Formula, Space group, Theory, Formation enthalpy [eV atom⁻¹]
CuBe18BSe20, P-42m, HSE06 hybrid DFT, -0.86
InAl3As4, P-43m, r2SCAN meta-GGA, -0.56
Ba2PdCu, P6_3/mmc, r2SCAN+rVV10, -0.30
Zr6NbN8, Fm-3m, DFT (PBEsol), -1.74
NbGaSi, Cmcm, r2SCAN meta-GGA, -0.48
BaCr2VO6, C2/m, r2SCAN+U, -2.60
TlBiSe2, Fd-3m, r2SCAN+rVV10, -0.49
TiSnF6, C2, DFT (PBEsol), -2.98
stannite Cu2CdSiTe4, I-42m, HSE06+D3, -0.22
Be2GeO4, Pnma, r2SCAN meta-GGA, -2.41
Bi4O4TeCl2, I4/mmm, r2SCAN meta-GGA, -1.20
GaSeCl, Pnnm, HSE06+D3, -1.00